When an O atom (bonded to 1 In, 1 Ga and 2 Zn; 3.19 Å from the defect) at interstitial H (charge -1; as a hydroxyl; nearest metals In at 2.5 Å, Ga at 2.6 Å, Ga at 2.7 Å, In at 2.8 Å and Ga at 2.9 Å) in amorphous-phase InGaZnO₄ is calculated with LAK on r2SCAN geometries (remark: such values missed their lab check; a learned potential made the glass; metals trap two of the electrons, and in HSE06 such forms are almost never as stable as charge +1; the sign means little, as η is near 1), the C_Q (e²qQ/h) of ¹⁷O is 3.57 MHz.